Simulation summary

Within r2SCAN + T-matrix and Boltzmann transport, a Gd-on-In substitution (Gd_In) in zinc-blende InAs [No. 216] (neutral, 1e20 defects/cm³) (remark: this method missed its lab check; the host's gap nearly or wholly closes in this functional) is found to have a reduction of the lattice thermal conductivity at 300 K of 48 % and an added thermal resistivity at 300 K of 39 m K/kW.

Within PBEsol (partly with r2SCAN force constants) + T-matrix and Boltzmann transport, an interstitial As atom (As_i) in bromellite (BeO) (charge +3, no free-carrier scattering, 1e20 defects/cm³, averaged over directions) (remark: the same calculation in r2SCAN missed its lab check on dopants that give free carriers; the defect's scattering is probably a little low) is found to have a reduction of the lattice thermal conductivity at 300 K of 74 % and an added thermal resistivity at 300 K of 7.6 m K/kW.

Au on Al's site in wurtzite AlN [P63mc] (neutral, 2 unpaired electrons, 1e20 defects/cm³, averaged over directions) was studied in r2SCAN + T-matrix and Boltzmann transport (remark: this method missed its lab check; leaves out scattering by the defect's spin or reorientation; rough, as its electronic state depends on the k-points), where its reduction of the lattice thermal conductivity at 300 K equals 73 % and its added thermal resistivity at 300 K equals 7.8 m K/kW.

Within PBEsol (partly with r2SCAN force constants) + T-matrix and Boltzmann transport, Si on O's site in bixbyite In2O3 [Ia-3] (charge +4, Si relaxed off the site, like an interstitial beside a vacancy, no free-carrier scattering, 1e20 defects/cm³) (remark: the same calculation in r2SCAN missed its lab check on dopants that give free carriers; the defect's scattering is probably a little low) is found to have a reduction of the lattice thermal conductivity at 300 K of 54 % and an added thermal resistivity at 300 K of 91 m K/kW.

A Pb-on-Zn substitution (Pb_Zn) in wurtzite ZnO (neutral, 1e20 defects/cm³, averaged over directions) was studied in PBEsol (partly with r2SCAN force constants) + T-matrix and Boltzmann transport (remark: the same calculation in r2SCAN missed its lab check), where its reduction of the lattice thermal conductivity at 300 K equals 47 % and its added thermal resistivity at 300 K equals 19 m K/kW.

Cd on Si's site in zinc-blende GeSi [F-43m] (ordered model, charge -2, no free-carrier scattering, 1e20 defects/cm³) was studied in PBEsol (partly with r2SCAN force constants) + T-matrix and Boltzmann transport (remark: the same calculation in r2SCAN missed its lab check on dopants that give free carriers; the real, disordered material conducts heat much less well), where its reduction of the lattice thermal conductivity at 300 K equals 65 % and its added thermal resistivity at 300 K equals 17 m K/kW.

Within r2SCAN + T-matrix and Boltzmann transport, an interstitial Fe atom (Fe_i) in wurtzite InN [No. 186] (charge +2, 4 unpaired electrons, no free-carrier scattering, 1e20 defects/cm³, averaged over directions) (remark: this method missed its lab check on dopants that give free carriers; the defect's scattering is probably a little low; leaves out scattering by the defect's spin or reorientation) is found to have a reduction of the lattice thermal conductivity at 300 K of 56 % and an added thermal resistivity at 300 K of 11 m K/kW.

An interstitial Zn atom (Zn_i) in zinc-blende GaSb (neutral, 1e20 defects/cm³) was studied in r2SCAN + T-matrix and Boltzmann transport (remark: this method missed its lab check), where its reduction of the lattice thermal conductivity at 300 K equals 54 % and its added thermal resistivity at 300 K equals 33 m K/kW.

Within HSE06 (partly with r2SCAN force constants) + T-matrix and Boltzmann transport, the O vacancy in baddeleyite (ZrO2) (threefold O site, charge +2, no free-carrier scattering, 1e20 defects/cm³, averaged over directions) (remark: the same calculation in r2SCAN missed its lab check on dopants that give free carriers; the defect's scattering is probably a little low; the host's anharmonic force constants fit less well than usual; a lower structure may have been missed; this charge state may not be the stable one) is found to have a reduction of the lattice thermal conductivity at 300 K of 17 % and an added thermal resistivity at 300 K of 19 m K/kW.

An interstitial Al atom (Al_i) in alpha-GaN (charge +1, no free-carrier scattering, 1e20 defects/cm³, averaged over directions) was studied in HSE06 (partly with r2SCAN force constants) + T-matrix and Boltzmann transport (remark: the same calculation in r2SCAN missed its lab check on dopants that give free carriers; the defect's scattering is probably a little low; rough, as an atom is too loosely held to be harmonic), where its reduction of the lattice thermal conductivity at 300 K equals 64 % and its added thermal resistivity at 300 K equals 7.3 m K/kW.

A B-on-Se substitution (B_Se) in zinc-blende ZnSe (charge -1, 2 unpaired electrons, no free-carrier scattering, 1e20 defects/cm³) was studied in r2SCAN + T-matrix and Boltzmann transport (remark: this method missed its lab check on dopants that give free carriers; the defect's scattering is probably a little low; leaves out scattering by the defect's spin or reorientation), where its reduction of the lattice thermal conductivity at 300 K equals 22 % and its added thermal resistivity at 300 K equals 16 m K/kW.

B on Si's site in β-Si3N4 [P63/m] (neutral, 1 unpaired electron, 1e20 defects/cm³, averaged over directions) was studied in HSE06 (partly with r2SCAN force constants) + T-matrix and Boltzmann transport (remark: the same calculation in r2SCAN missed its lab check; leaves out scattering by the defect's spin or reorientation; this method makes the pure crystal's conductivity far too high; a defect's relative effect may be much too large), where its reduction of the lattice thermal conductivity at 300 K equals 27 %.

Within r2SCAN + T-matrix and Boltzmann transport, a Ti-on-Ga substitution (Ti_Ga) in cubic GaAs (neutral, 1 unpaired electron, 1e20 defects/cm³) (remark: this method missed its lab check; leaves out scattering by the defect's spin or reorientation) is found to have a reduction of the lattice thermal conductivity at 300 K of 36 % and an added thermal resistivity at 300 K of 13 m K/kW.

Cl on N's site in BN [F-43m] (neutral, 1e20 defects/cm³) was studied in r2SCAN + T-matrix and Boltzmann transport (remark: this method missed its lab check), where its reduction of the lattice thermal conductivity at 300 K equals 56 % and its added thermal resistivity at 300 K equals 1.6 m K/kW.

An Er-on-Hf substitution (Er_Hf) in monoclinic HfO2 [No. 14] (charge -1, no free-carrier scattering, 1e20 defects/cm³, averaged over directions) was studied in r2SCAN + T-matrix and Boltzmann transport (remark: this method missed its lab check on dopants that give free carriers; the defect's scattering is probably a little low; the host's anharmonic force constants fit less well than usual), where its reduction of the lattice thermal conductivity at 300 K equals 3.1 % and its added thermal resistivity at 300 K equals 2.5 m K/kW.

A vanadium-on-Al substitution in alpha-Al2O3 (charge +2, no free-carrier scattering, 1e20 defects/cm³, averaged over directions) was studied in HSE06 (partly with r2SCAN force constants) + T-matrix and Boltzmann transport (remark: the same calculation in r2SCAN missed its lab check on dopants that give free carriers; the defect's scattering is probably a little low), where its reduction of the lattice thermal conductivity at 300 K equals 18 % and its added thermal resistivity at 300 K equals 5.7 m K/kW.

Mg on C's site in 3C-SiC [F-43m] (charge +1, 1 unpaired electron, Mg relaxed off the site, like an interstitial beside a vacancy, no free-carrier scattering, 1e20 defects/cm³) was studied in HSE06 (partly with r2SCAN force constants) + T-matrix and Boltzmann transport (remark: the same calculation in r2SCAN missed its lab check on dopants that give free carriers; the defect's scattering is probably a little low; leaves out scattering by the defect's spin or reorientation; may not be converged in the phonon mesh; rough, as its electronic state depends on the k-points), where its reduction of the lattice thermal conductivity at 300 K equals 71 % and its added thermal resistivity at 300 K equals 4.5 m K/kW.

Within r2SCAN + T-matrix and Boltzmann transport, an interstitial As atom (As_i) in B1 MgO (charge -1, no free-carrier scattering, 1e20 defects/cm³) (remark: this method missed its lab check on dopants that give free carriers; the defect's scattering is probably a little low) is found to have a reduction of the lattice thermal conductivity at 300 K of 47 % and an added thermal resistivity at 300 K of 17 m K/kW.